{"formula": "monoclinic Y₂MoO₆", "sg": "P2/c, #13", "xc": "r2SCAN+U", "formation energy [eV atom⁻¹]": -3.17}
{"formula": "orthorhombic ZnSb₃O₈", "sg": "Immm, #71", "xc": "r²SCAN", "magnetization M [Bohr magnetons per atom]": 0.00}
{"formula": "orthorhombic Zn₂NCl", "sg": "Pna2₁, #33", "xc": "r²SCAN", "ρ_calc [g/cm3]": 4.44, "E_hull (compound itself excluded from the hull) [meV atom⁻¹]": -109, "energy of cohesion [eV atom⁻¹]": 2.90}
{"formula": "orthorhombic W₂SiS₆", "sg": "Aem2, #39", "xc": "r2SCAN+rVV10", "ρ_calc [g/cm3]": 4.76, "E_hull (compound itself excluded from the hull) [meV atom⁻¹]": 29, "energy of cohesion [eV atom⁻¹]": 5.29}